Calculated properties

When In5Ga3Se7S (P3m1) (at 1.5 GPa) is calculated with rev-vdW-DF2, the cell volume per atom is 26.4 Å³ per atom.